Simulation summary

crystal, case, functional, remark, result
non-crystalline In–Ga–Zn oxide with [In]:[Ga]:[Zn] = 1:2:1, "In atom (with a share of the trapped electrons; neighbours O at 2.14, 2.17, 2.28, 2.37 and 2.40 Å; nearest metal In at 2.81 Å; 2.97 Å from the defect) at interstitial H (charge -1; as a hydroxyl; nearest metals Zn at 2.3 Å, Zn at 2.4 Å, Ga at 2.5 Å, In at 2.7 Å and In at 3.0 Å)", HSE06 on r2SCAN geometries, "such values missed their lab check, which had only other elements; a learned potential made the glass; metals trap two of the electrons, and in HSE06 such forms are almost never as stable as charge +1", QCC C_Q for In-115 -277 MHz; asymmetry parameter of the nuclear quadrupole interaction 0.70
a-In-Ga-O (cation ratio In:Ga = 1:1), "In atom (bonded to 5 O at 2.06 to 2.30 Å), defect-free, quenched sample 2", r2SCAN with semicore states, "such values missed their lab check, which had only other elements; a learned potential made the glass", QCC C_Q for In-115 -344 MHz
a-InGaZnO4 model prepared by cooling at 270 K/ps, "In atom (bonded to 6 O; 2.74 Å from the defect) at interstitial H (charge -1; as a hydroxyl; nearest metals Zn at 2.3 Å, In at 2.5 Å, In at 2.6 Å, In at 2.7 Å and In at 2.9 Å)", DFT-r2SCAN, "such values missed their lab check, which had only other elements; a learned potential made the glass; metals trap two of the electrons, and in HSE06 such forms are almost never as stable as charge +1", QCC C_Q for In-115 -289 MHz; asymmetry parameter of the nuclear quadrupole interaction 0.34
non-crystalline In–Ga–Zn oxide with [In]:[Ga]:[Zn] = 2:2:1, "In atom (bonded to 5 O at 2.09 to 2.27 Å) (the higher in coupling of 2 such), defect-free, quenched sample 7", r2SCAN with semicore states, "such values missed their lab check, which had only other elements; a learned potential made the glass", QCC C_Q for In-115 369 MHz
amorphous In-Ga oxide (In:Ga = 3:1), "In atom (bonded to 6 O; 3.20 Å from the defect) at interstitial H (charge +1; as a hydroxyl; nearest metals In at 2.5 Å, In at 2.7 Å, In at 2.7 Å, In at 2.9 Å and In at 3.2 Å)", LAK on r2SCAN geometries, "such values missed their lab check, which had only other elements; a learned potential made the glass", QCC C_Q for In-115 -212 MHz
amorphous In-Ga-Zn oxide (In:Ga:Zn = 4:1:1), "In atom (bonded to 6 O; 3.94 Å from the defect) at interstitial H (charge -1; as H on metal; nearest metals Zn at 1.7 Å, In at 2.1 Å, Ga at 2.2 Å, In at 3.2 Å and In at 3.7 Å)", LAK on r2SCAN geometries, "such values missed their lab check, which had only other elements; a learned potential made the glass; usually not the lowest form at this charge; includes a lasting rearrangement of the glass", QCC C_Q for In-115 90 MHz
non-crystalline In–Ga–Zn oxide with [In]:[Ga]:[Zn] = 1:1:2, "In atom (bonded to 6 O; 3.52 Å from the defect) at an O vacancy holding one H (charge -1; as H on metal; the missing O was bonded to 2 Ga and 1 Zn; nearest metals Ga at 1.6 Å, Zn at 2.0 Å, In at 3.0 Å, Zn at 3.2 Å and Zn at 3.4 Å)", LAK on r2SCAN geometries, "such values missed their lab check, which had only other elements; a learned potential made the glass; it may ionize in a larger cell; metals trap two of the electrons, and in HSE06 such forms are almost never as stable as charge +1; includes a lasting rearrangement of the glass", QCC C_Q for In-115 190 MHz
am-In2O3, "In atom (bonded to 6 O at 2.09 to 2.36 Å), defect-free, quenched sample 1", HSE06 on r2SCAN geometries, "such values missed their lab check, which had only other elements; a learned potential made the glass; the sign means little, as η is near 1", QCC C_Q for In-115 -166 MHz
amorphous In-Ga-Zn oxide (In:Ga:Zn = 10:1:1), "In atom (bonded to 6 O; 3.73 Å from the defect) at an O vacancy holding one H (charge +1; as H on metal; the missing O was bonded to 4 In; nearest metals In at 2.1 Å, In at 2.2 Å, In at 2.3 Å, In at 2.6 Å and In at 3.5 Å)", DFT-r2SCAN, "such values missed their lab check, which had only other elements; a learned potential made the glass", QCC C_Q for In-115 154 MHz; asymmetry parameter of the nuclear quadrupole interaction 0.07
a-In-Zn-O (cation ratio In:Zn = 1:3), "In atom (bonded to 5 O; 2.79 Å from the defect) at interstitial H (charge -1; as a hydroxyl; nearest metals Zn at 2.6 Å, In at 2.7 Å, In at 2.8 Å, Zn at 2.9 Å and Zn at 2.9 Å)", LAK on r2SCAN geometries, "such values missed their lab check, which had only other elements; a learned potential made the glass; it may ionize in a larger cell; metals trap two of the electrons, and in HSE06 such forms are almost never as stable as charge +1", QCC C_Q for In-115 79 MHz
amorphous In-Ga-Zn oxide (In:Ga:Zn = 4:2:3), "In atom (bonded to 6 O; 2.72 Å from the defect) at an O vacancy holding one H (charge -1; as H on metal; the missing O was bonded to 1 In, 1 Ga and 2 Zn; nearest metals In at 1.4 Å, In at 2.1 Å, In at 2.1 Å, Zn at 3.0 Å and Ga at 3.4 Å)", LAK on r2SCAN geometries, "such values missed their lab check, which had only other elements; a learned potential made the glass; metals trap two of the electrons, and in HSE06 such forms are almost never as stable as charge +1; the sign means little, as η is near 1", QCC C_Q for In-115 -139 MHz
a-In-Zn-O (cation ratio In:Zn = 1:5), "In atom (bonded to 5 O at 2.08 to 2.25 Å), defect-free, quenched sample 1", HSE06 on r2SCAN geometries, "such values missed their lab check, which had only other elements; a learned potential made the glass", QCC C_Q for In-115 -179 MHz
non-crystalline In–Ga–Zn oxide with [In]:[Ga]:[Zn] = 3:2:1, "In atom (with a share of the trapped electrons; neighbours O at 2.05, 2.10 and 2.24 Å; nearest metal Ga at 2.62 Å; 2.09 Å from the defect) at an O vacancy holding one H (charge -1; as H on metal; the missing O was bonded to 2 In, 1 Ga and 1 Zn; nearest metals Ga at 2.1 Å, In at 2.1 Å, Zn at 2.4 Å, In at 2.5 Å and In at 3.6 Å)", DFT-r2SCAN, "such values missed their lab check, which had only other elements; a learned potential made the glass; metals trap two of the electrons, and in HSE06 such forms are almost never as stable as charge +1; includes a lasting rearrangement of the glass", QCC C_Q for In-115 -422 MHz; asymmetry parameter of the nuclear quadrupole interaction 0.71
a-In-Zn-O (cation ratio In:Zn = 1:1), "In atom (bonded to 6 O at 2.14 to 2.44 Å), defect-free, quenched sample 2", r2SCAN with semicore states, "such values missed their lab check, which had only other elements; a learned potential made the glass; the sign means little, as η is near 1", QCC C_Q for In-115 -200 MHz
non-crystalline In–Ga–Zn oxide with [In]:[Ga]:[Zn] = 2:1:1, "In atom (bonded to 5 O at 2.06 to 2.19 Å), defect-free, quenched sample 2", LAK on r2SCAN geometries, "such values missed their lab check, which had only other elements; a learned potential made the glass", QCC C_Q for In-115 -184 MHz
non-crystalline In–Ga–Zn oxide with [In]:[Ga]:[Zn] = 3:1:2, "In atom (bonded to 6 O at 2.06 to 2.31 Å), defect-free, quenched sample 6", r2SCAN with semicore states, "such values missed their lab check, which had only other elements; a learned potential made the glass", QCC C_Q for In-115 -192 MHz